{"compound": "AlGa₂N₂P", "space_group": "P3m1", "system": "O at the N position (site 4 of 4), 1 in 12", "method": "r2SCAN", "substitutional energy [eV]": -0.83}
{"compound": "IClF₆", "space_group": "Cm", "method": "rev-vdW-DF2", "calculated density [g cm⁻³]": 3.587, "⟨dNN⟩ [Å]": 1.873, "avg. distance from I to its 2 NNs [Å]": 1.942, "avg. distance from Cl to its 2 NNs [Å]": 1.681}
{"compound": "W₂Nb₂S₅TeSe₂", "space_group": "Pm", "method": "PBE", "remark": "doubtful: the average over energy may be far from the value at the Fermi level itself, and can even change the other way", "near-Fermi-level density of states (DOS, window half-width ≈ 0.4 eV) [states/eV per atom]": 0.339}
{"compound": "SnGeO₄", "space_group": "P2₁/c", "method": "r2SCAN", "ΔEf [eV/atom]": -1.68}
{"compound": "C15 Laves phase Pd₂Ba", "system": "neutral Ba vacancy, 24-atom cell", "method": "PBEsol", "near-Fermi-level density of states (DOS, window half-width ≈ 0.4 eV) [states/eV per atom]": 0.332}
{"compound": "TiGeSi₂N₄O₂", "space_group": "P1", "method": "PBE", "⟨ε∞⟩": 4.231, "directionally averaged long-wavelength refractive index": 2.057}
{"compound": "Ag", "space_group": "Cmcm", "method": "PBE", "near-Fermi-level density of states (DOS, window half-width ≈ 0.4 eV) [states/eV per atom]": 0.276, "polarization-averaged intraband plasma energy [eV]": 8.910, "(ρλ)_avg over directions [10⁻¹⁶ Ω m²]": 8.627, "measured": "Ag (Fm-3m): plasma energy 9.2 eV (Drude fit with constant interband permittivity)"}
{"compound": "Ge2SnSiO8", "space_group": "P1", "method": "MACE-MPA-0 (machine-learned potential)", "GH [GPa]": 19.09, "Young's modulus (Voigt–Reuss–Hill average) [GPa]": 46.14, "frequency of the highest optical mode at Γ in the computed cell [cm-1]": 969.3, "ν_VRH": 0.208, "polycrystalline longitudinal sound velocity [km/s]": 4.016, "shear sound speed (polycrystalline) [km/s]": 2.438}
{"compound": "Ge₃Si₃N₈", "space_group": "C2", "system": "neutral Si vacancy (site 1 of 2), 28-atom cell", "method": "PBE", "net μ_spin per cell [Bohr magnetons]": 4.001, "maximum site-projected spin moment [Bohr magnetons]": 0.495}
{"compound": "Cd₂SSe", "space_group": "P4/mmm", "system": "(110) face, 11.1 Å film", "method": "PBEsol", "E_vac − E_CBM [eV]": 5.22}
{"compound": "wurtzite InN", "space_group": "P63mc", "method": "MACE-MPA-0 (machine-learned potential)", "ΔEf [eV/atom]": 0.03, "measured": "formation enthalpy -4.2 kcal/mol (298 K)"}
{"compound": "KCsBr₂", "space_group": "R3̄m", "system": "(112̄0) face, 9.9 Å film", "method": "WC", "E_vac − E_CBM [eV]": 1.69}